compound & symmetry & case & functional & remark & result \\
\hline
Li4Mn2Br7Cl & Imm2 & middle impurity pair & HSEsol & doubtful: it includes the strain energy of another functional's geometry & pair interaction energy E_int (negative values indicate attraction) -0.012 eV \\
YTiIr2Al & I-4m2 & (100) face, 6.0 Å thick & HSE06 & - & work function Φ 3.8 eV \\
B2 NiMn & Pm-3m & Zn substituting for Mn, 12.5% Zn & r²SCAN & - & DOS near EF (about ±0.4 eV) 0.457 states/eV per atom; spin polarisation in the vicinity of the Fermi level -35.40 %; total magnetization of the cell 32.98 μ_B; largest atomic spin magnetic moment 3.754 μ_B \\
InSeO3F & P-1 & (001) surface, 19.6 Å film & vdW-DF3-opt1 & - & CBM depth below vacuum 4.3 eV \\
CaMgAgGaSe4 & I-4 & - & PBEsol & - & incompressibility 48 GPa \\
YRhZn & - & (10-10) film, about 12 Å thick (on the ordered crystal's own axes), with Co for the outermost Rh & BEEF-vdW & - & work function Φ 3.2 eV \\
Sr3PtGa3Ge2 & P-62m & - & MACE-MPA-0 (machine-learned potential) & - & incompressibility 48 GPa \\
NbTi2Si3C6 & P3m1 & point defect Nb_Si⁰ (site 1 of 3), 48 atoms per supercell & r2SCAN+SOC & - & DOS near EF (about ±0.4 eV) 0.282 states/eV per atom \\